DFT results

V3Cr3W2 [C2] by TM (remark: doubtful: it includes the strain energy of another functional's geometry) => energy of mixing from V3W and Cr3W in the Immm structure -58.69 meV/atom
V2CrW [Imm2] by SevenNet-l3i5 (machine-learned potential) => energy of mixing from V3W and Cr3W in the Immm structure -25.08 meV/atom